Simulation summary

Compound & Symmetry & Theory & Magnetization M [μB/atom] \\
\hline
tetragonal calcium molybdenum oxide CaMo2O4 & I41/amd, No. 141 & rSCAN & 0.00 \\